First-principles data

InAlP₂ [P-4m2], Rh_Al defect
functional: DD-RSH-CAM
shortest Rh–P bond length, q = +2: 2.26 Å
off-center distance of the Rh dopant, charge state +2: 0.00 Å
shortest Rh–P bond length, q = +1: 2.29 Å
off-center distance of the Rh dopant, charge state +1: 0.12 Å
shortest Rh–P bond length, q = 0: 2.30 Å
off-center distance of the Rh dopant, charge state 0: 0.28 Å